Simulation summary

Task: estimate the ωB97M-V//r2SCAN+rVV10 result for the reaction H* + H* → H2(g) (recombinative desorption) at the two atoms of one dimer (Ge-H and Ge-H) on H-terminated Si(001)-(2×1) (2.36 nm² surface cell) (remark: not checked against measurements).
Answer: reaction energy ΔEr to the isolated products 1.69 eV, reaction energy to the adsorbed products, before desorption 1.59 eV and energy of desorption of the gaseous product 0.10 eV

Q: What does RPBE//rev-vdW-DF2 give for Ta(NH2)Br2* → Ta(HBr)(NH)Br* on the N-terminated ε-TaN(10-11) surface (remark: this method puts whole depositions too far uphill)?
A: The ΔE of reaction with adsorbates at infinite separation is 1.47 eV.

Task: estimate the optB88-vdW//rev-vdW-DF2 result for the reaction Rh(CH2CHCH2)* + O* → Rh* + CH2CHCH2O* on Rh(111) (remark: this method puts whole depositions too far uphill).
Answer: ΔE of reaction with adsorbates at infinite separation 0.89 eV

Q: What does ωB97M-V//r2SCAN+rVV10 give for the reaction [C6H13S]* + HfCl4 → Cl* + [C6H13S]HfCl3 at a full inhibitor layer of hexanethiol (bound by HexSH + OH* → C6H13S* + H2O; 4.2 per nm²) on non-crystalline HfO2 with 6.7 surface OH groups per square nanometer (1.19 nm² supercell) (remark: not checked against measurements; in the adsorbed product the ligand only bridges to the surface; one patch of a glass that a learned potential made; other bonds change too)?
A: The ΔE_rxn (separated reactants → adsorbed products) is -0.61 eV.